First-principles data

Within harmonic transition-state theory on optB88-vdW//rev-vdW-DF2, NH3* decomposition to NH2* and H* on the (321) face of molybdenum carrying 1.8 acetylacetonate groups per square nanometer (1.67 nm² cell, acac: acetylacetonate) (remark: the same calculation in rev-vdW-DF2 missed its lab check on clean surfaces' barriers; the layer has a lower arrangement that the search missed; any barrier to entering the layer is left out) is found to have a log10(reaction probability per collision from the gas) at 300 °C, site blocking by the layer ignored of 0.0.
Within harmonic transition-state theory on rev-vdW-DF2, the decomposition of surface-bound (CH3)2NNH2 to surface-bound CH3N(CH2)NH2 and H on Ru(0001) with 9.8 coadsorbed O atoms per nm² (1.02 nm² surface supercell) (remark: this method missed its lab check on clean surfaces' barriers; any barrier to entering the layer is left out; may be too fast, as any rise to the separated fragments isn't counted) is found to have a log10(reaction probability per collision from the gas) at 300 °C, site blocking by the layer ignored of 0.0.
Within harmonic transition-state theory on r2SCAN+rVV10//rev-vdW-DF2, the breakup of surface-bound Ir(CH2CHCH2)3 into adsorbed Ir(CH2CHCH2)2 and CH2CHCH2 fragments on the (111) face of iridium already carrying 5.6 CO per square nanometer (1.61 nm² surface supercell) (remark: the same calculation in rev-vdW-DF2 missed its lab check on clean surfaces' barriers; the barrier may be too high, as the path starts above the reactants' lowest state; any barrier to entering the layer is left out; no saddle was found on the path; may be too fast, as any rise to the separated fragments isn't counted) is found to have a log10(reaction probability per collision from the gas) at 300 °C, site blocking by the layer ignored of 0.0.